Crystal & Space group & System & Functional & Remark & Result \\
\hline
a-InGaZnO4 at a low density of 4.75 g/cm³ & - & In atom (neighbours O at 2.08, 2.09 and 2.16 Å; nearest metal Ga at 3.32 Å; 2.11 Å from the defect) with the most spin in its sphere at an O vacancy (charge +1; the missing O was bonded to 2 In and 1 Zn; nearest metals In at 2.1 Å, Zn at 2.5 Å, In at 2.5 Å, Ga at 3.1 Å and Ga at 3.6 Å) & HSE06 on r2SCAN geometries & a learned potential made the glass; this form is never the stable one in HSE06 & net s spin on the atom (in its PAW sphere) 0.190 electrons; net p spin on the atom (in its PAW sphere) 0.087 electrons; net d spin on the atom (in its PAW sphere) 0.004 electrons \\
gas-phase dissociative ionization e⁻ + Mo(NtBu)2H → Mo(NtBu)H + NtBu⁺ (rearranged) + 2 e⁻ & - & - & B2GP-PLYP-D3(BJ)//ωB97X-D3(BJ) & not checked against measurements; the double hybrid and the other functionals disagree & thermochemical threshold energy at 0 K 11.40 eV \\
clean W(110) surface & - & hexafluoroacetylacetone (enol) adsorbed, cell footprint 1.13 nm² & transition-state theory on rev-vdW-DF2//r2SCAN+rVV10 & this method missed its lab check on desorption & Arrhenius activation energy of molecular desorption (250 °C) 3.18 eV; log10 of the rate constant of molecular desorption in s⁻¹ (150 °C) -17.8; log10 of the rate constant of molecular desorption in s⁻¹ (250 °C) -10.5; log10 of the rate constant of molecular desorption in s⁻¹ (350 °C) -5.6; log10 of the rate constant of molecular desorption in s⁻¹ (450 °C) -2.1 \\
SiOCH, modeled as methylated amorphous SiO2 with 2.8 Si-CH3 and 1.4 OH per nm² & - & reaction O-H* + MoO2Cl2 → O-MoO2Cl* + HCl at a full inhibitor layer of acetic acid (bound by AcOH + OH* → C2H3O2* + H2O; 0.7 per nm²), 1.45 nm² supercell, gas pressure 10 Pa & transition-state theory on HSE06-D3(BJ)//r2SCAN+rVV10 & not checked against measurements; one patch of a glass that a learned potential made; the slab may have a lower form; with estimated vibrations & log10 of the net rate per site in s⁻¹, ignoring competing reactions (250 °C) -5.0; log10 of the net rate per site in s⁻¹, ignoring competing reactions (400 °C) -3.9; log10 of the net rate per site in s⁻¹, ignoring competing reactions (550 °C) -3.1 \\
F2 adsorbed on 4H-SiC(0001) with monolayer OH termination of the top Si atoms & - & coverage 1.02 per nm², reacted: split into F (on Si) and HF (with H from the surface, unbound), 1 F-F bond opened & ωB97M-V//r2SCAN+rVV10 & not checked against measurements; an idealized termination; other products may be lower & reactive adsorption energy from the gas (negative if exothermic) -4.09 eV \\
the gas-phase reaction Ge(CF3)Cl3 → Ge(CF3)Cl2 + Cl & - & - & ωB97M-V//PBE0-D3(BJ) & - & bond dissociation enthalpy at 298 K 379.0 kJ/mol; Gibbs energy of reaction at 298 K and 1 bar 334 kJ/mol; Gibbs energy of reaction at 500 K and 1 bar 303 kJ/mol; Gibbs energy of reaction at 700 K and 1 bar 272 kJ/mol \\
non-polar orthorhombic (Pbcn) HfO2 with V on 12.5% of the cation sites and N on 6.25% of the anion sites & - & stress-free, one quasi-random Hf28V4O60N4 cell & r2SCAN+rVV10 & - & effective coordination number of V 4.1; mean bond length of V 1.823 Å; effective coordination number of Hf 5.8; mean bond length of Hf 2.078 Å; effective coordination number of O 2.8; mean bond length of O 2.058 Å \\
the reaction RuO4* → RuO3* + O* on Ru(0001) precovered with 5.9 CO per nm² & - & 1.02 nm² cell & r2SCAN+rVV10//rev-vdW-DF2 & the same calculation in rev-vdW-DF2 missed its lab check on clean surfaces' barriers; the clean surface's value is doubtful & energy of the transition state less that on the clean surface, both relative to the gas 0.61 eV \\
rutile TiO2 & - & (101) film strained 25% of the way to the lattice of SnO2, space group P21/c, the ideal rutile cell's axes, single domain at 0 K and fixed strain & DFT (LDA) & the same calculation in r2SCAN+rVV10 missed its lab check; its symmetry isn't settled; undoped rutile TiO2 comes out much too soft & mean static permittivity 540; static permittivity normal to the film 456; static permittivity along a 410; static permittivity along b 354; static permittivity along c 850 \\
wurtzite Al0.67Sc0.33N with Ca on 2.08% of the cation sites and Si on 2.08% of the cation sites & - & stress-free, one quasi-random Al30Sc16SiCaN48 cell, single domain & DFT (LDA) & not checked against measurements & piezoelectric constant e33 2.80 C/m²; piezoelectric constant e31 -0.76 C/m²; piezoelectric constant e15 -0.28 C/m²; piezoelectric constant e31,f of a clamped film -2.84 C/m² \\
hexagonal lanthanum(III) oxide & P-3m1 & Si–O defect pair (Si_La–O_i), ground-state structure at each charge state q & hybrid DFT (HSE06) & the pair may not be bound; not checked against measurements & transition level above valence band (+2/+1) 1.08 eV; pressure coefficient of the transition level's height above the valence band (+2/+1) 8 meV/GPa; pressure coefficient of the transition level's depth below the conduction band (+2/+1) -2 meV/GPa \\
(Mg, O)-codoped rock-salt GaN with 2.08% of the cations replaced by Mg and 2.08% of the anions by O & - & σ = 0, single SQS configuration, Ga47MgN47O & DFT (PBEsol) & the same calculation in r2SCAN+rVV10 missed its lab check & energy relative to the wurtzite phase 822.0 meV per formula unit \\
O-site vacancy in amorphous quaternary In–Ga–Zn–O, In:Ga:Zn = 3:2:1 & - & - & hybrid DFT (HSE06) & a learned potential made the glass; probably too shallow; leaves out levels buried in the valence band; some of its traps are shallow in r2SCAN, and may ionise in a larger cell & standard deviation over sites of the filled Kohn-Sham defect level (charge 0) 0.39 eV \\
clean TiN(100) & - & reaction [C4H9S]* + MoCp2H2 → H* + [C4H9S]MoH(C5H5)2 (MoCp2H2 = bis(cyclopentadienyl)dihydridomolybdenum) at a full inhibitor layer of butanethiol (bound by BuSH → C4H9S* + ½ H2; 5.6 per nm²), less one molecule per cell,, 1.78 nm² supercell, gas pressure 10 Pa & transition-state theory on optB88-vdW//r2SCAN+rVV10 & not checked against measurements; a higher saddle may lie on the way; from a constrained structure, not a true saddle; other bonds change too; the reference layer relaxed to a lower form; with estimated vibrations & log10 of the reverse rate constant in s⁻¹ (250 °C) 1.0 \\
α-aluminium oxide & - & Al vacancy, charge 0, spin 3/2, about C3 symmetry, nucleus: O with 4 Al at 1.86 to 2.08 Å, 2.29 Å from the atom with the most spin, mean of 3 alike & hybrid DFT (HSE06) & the ground state is unsure & principal ¹⁷O hyperfine value (smallest in size) -3.05 MHz; principal ¹⁷O hyperfine value (middle in size) -3.11 MHz; principal ¹⁷O hyperfine value (largest in size) -27.8 MHz; core-polarization part of the isotropic ¹⁷O hyperfine coupling 6.73 MHz \\
a-Si3N4 slab terminated by NH2 (4.3 nm⁻²) and NH (4.3 nm⁻²) & - & reaction NH2* + toluidine → C7H8N* + NH3 (toluidine = p-toluidine), cell footprint 1.16 nm² & ωB97M-V//r2SCAN+rVV10 & r2SCAN+rVV10 missed its lab check on barriers; crowded by its periodic images; its edge-sharing tetrahedra may be unusually reactive; one patch of a glass that a learned potential made; the slab has a lower form & activation barrier (from the adsorbed state) 1.96 eV; transition-state energy (relative to the separated reactants) 1.01 eV \\